* rutile TaO2 in P42/mnm: r2SCAN, from the Fermi surface mean plasma frequency 5.03 eV
* Tc2Si in I4/mmm: r2SCAN, from the Fermi surface mean plasma frequency 6.18 eV
* Hf<sub>3</sub>Ge<sub>2</sub> in P4/mbm: r2SCAN, from the Fermi surface mean plasma frequency 3.45 eV
* KPtPb4 in Immm: r2SCAN, from the Fermi surface mean plasma frequency 2.53 eV
* LiCo<sub>2</sub>S<sub>4</sub> in Fd-3m: r2SCAN, from the Fermi surface mean plasma frequency 2.02 eV
* Rh<sub>3</sub>InPbS<sub>2</sub> in R-3m: r2SCAN+rVV10, from the Fermi surface mean plasma frequency 0.49 eV
* Rh<sub>2</sub>In<sub>3</sub> in P-3m1: r2SCAN, from the Fermi surface mean plasma frequency 5.60 eV
* FeB-type manganese monoboride: r2SCAN, from the Fermi surface mean plasma frequency 2.77 eV
* MgAu<sub>3</sub> in P6<sub>3</sub>/mmc: r2SCAN, from the Fermi surface mean plasma frequency 7.32 eV
* Ca<sub>2</sub>PtAg in P2<sub>1</sub>/m: r2SCAN, from the Fermi surface mean plasma frequency 3.93 eV
* Th2Zn2Te in R-3m: r2SCAN+rVV10, from the Fermi surface mean plasma frequency 1.86 eV
* Y<sub>2</sub>Ir<sub>2</sub>Sn in C2/c: r2SCAN+rVV10, from the Fermi surface mean plasma frequency 2.60 eV